| formula | symmetry | system | theory | result | experimental value |
|---|---|---|---|---|---|
| RuZrN₂ | R3̄m | - | HSE06@PBE | computed min. direct gap 1.918 eV | - |
| SnGeSi₂O₈ | C2 | biaxial ε∥ = -2.4%, (100) plane | MACE-MPA-0 (machine-learned potential) | strain energy Es 2.283 meV per atom; ⟨σ∥⟩ (tension positive) -0.915 GPa | - |
| tin diselenide (SnSe₂) | - | 2D form, -1.2% in-plane biaxial strain | PBE | ionization potential 5.93 eV | - |
| WSn3S8 | Imm2 | - | PBE+D3(BJ) | computed energy band gap 0.00 eV | - |
| InGa2N3 | P63mc | -0.5% biaxial strain in the (0001) plane | GFN1-xTB (tight binding) | volume 14.2 A^3/atom | - |
| Al₆P₅As | P3m1 | biaxial ε∥ = -1%, (0001) plane | CHGNet 0.3.0 (machine-learned potential) | strain energy Es 0.959 meV per atom; ⟨σ∥⟩ (tension positive) -0.662 GPa | - |
| In3Ga2P5 | R3m | - | PET-OMat-S (machine-learned potential) | volume 24.2 A^3/atom | - |
| TaNbC | P3m1 | +4.5% biaxial strain in the (10-10) plane | r2SCAN | strain energy Es 74.24 meV per atom; ⟨σ∥⟩ (tension positive) 17.89 GPa | - |
| tetragonal rutile tin dioxide | - | - | GW (G0W0@PBEsol) | computed min. direct gap 2.568 eV | band gap = 3.5 eV (n-type electrode) |
| SnGe6Si | Pm | - | MACE-MPA-0 (machine-learned potential) | volume 24.3 A^3/atom | - |
| TaSiC₂ | P3m1 | biaxial ε∥ = +0.5%, (0001) plane | AM05 | volume 12.2 A^3/atom | - |
| ordered ZnS₀.₅Se₀.₅ | R3m | - | PBEsol | hole effective mass (harmonic mean over directions) 0.278 m0 | - |